Calculated properties

HfZr₅N₆ (C2/m)
functional: DFT (PBEsol)
shortest Zr nearest-neighbour distance: 2.270 Å
d_max from Zr to its first coordination shell: 2.306 Å